Calculated properties

According to HSE06, rhombohedral CdMg$_{6}$O$_{7}$ (R$\bar{3}$m) has a net spin moment of 0.0 μB per atom. At the r2SCAN level, triclinic In$_{6}$Se$_{2}$S$_{5}$ (P$\bar{1}$) shows a net spin moment of 0.0 μB per atom. According to r2SCAN, LuY2ScGa2Sb2O14 (C2/m) has a net spin moment of 0.0 μB per atom. According to r2SCAN+rVV10, tetragonal Be$_{2}$Si$_{2}$C$_{3}$ (I$\bar{4}$m2) has a net spin moment of 0.0 μB per atom. According to r2SCAN, rhombohedral Pb$_{3}$TlCa$_{4}$ (R$\bar{3}$m) has a net spin moment of 0.0 μB per atom. According to r2SCAN+U, cubic WNbAgO$_{6}$ (F$\bar{4}$3m) has a net spin moment of 0.0 μB per atom. According to r2SCAN, hexagonal Tc$_{2}$MoC$_{2}$ (P$\bar{6}$m2) has a net spin moment of 0.0 μB per atom. According to r2SCAN+rVV10, orthorhombic Al$_{5}$Sb$_{3}$Te$_{3}$ (Pmm2) has a net spin moment of 0.0 μB per atom. At the r2SCAN level, hexagonal PdCu$_{2}$Te$_{3}$ (P6$_{3}$/mmc) shows a net spin moment of 0.0 μB per atom. At the r2SCAN level, tetragonal Al$_{3}$La$_{4}$ (I4/mmm) (remark: the magnetic order is undecided) shows a net spin moment of 0.0 μB per atom. According to HSE06, rhombohedral ScLa$_{3}$O$_{6}$ (R$\bar{3}$) has a net spin moment of 0.0 μB per atom. According to r2SCAN+U, orthorhombic NiLa$_{2}$O$_{4}$ (Immm) has a net spin moment of 0.0 μB per atom. At the r2SCAN+U level, trigonal Be$_{4}$CuO$_{4}$F (P3m1) shows a net spin moment of 0.0 μB per atom. At the r2SCAN level, cubic SnRb$_{4}$O$_{4}$ (P$\bar{4}$3n) shows a net spin moment of 0.0 μB per atom. According to r2SCAN, monoclinic AlK$_{6}$O$_{3}$ (C2/m) has a net spin moment of 0.0 μB per atom. At the r2SCAN level, monoclinic CuLi$_{3}$S$_{8}$ (C2/m) shows a net spin moment of 0.0 μB per atom.